4H-SiC (space group P63mc), Hg on Si's site, 4H polytype, charge -2, on the Si site with 4 C at 1.89 to 1.90 Å by r²SCAN (remark: such values missed their lab check; the frozen core may make Si's shifts 10 to 20% too large) => initial-state Si 2p binding-energy shift from the perfect crystal (mean over 8 atoms 3.1 Å from the defect's centre, the lower in value of 2 sorts there) -0.97 eV, initial-state Si 2p binding-energy shift from the perfect crystal (mean over 3 atoms 3.1 Å from the defect's centre, the higher in value of 2 sorts there) -0.93 eV